{"formula": "elementary step CH3CH* + O* → CH3C* + OH* on Ru(10-15)", "xc": "optB88-vdW//rev-vdW-DF2", "remark": "not checked against measurements", "reaction energy (each species adsorbed separately) [eV]": -0.07}